First-principles data

At the HSE06 level, a V_O–2H complex near the SiO₂/4H-SiC(112̄0) interface (depth in a-SiO₂ = 0.6 Å, relative to interface 1) (remark: one site in one model; one charge is only metastable; the passivant doesn't stay bonded at the defect; a nearby site is lower; a lower state of another sort isn't counted; the defect moves or rebonds away from this site; this method missed its lab check) shows a +2/+1 CTL referenced to the 4H-SiC VBM of -0.56 eV.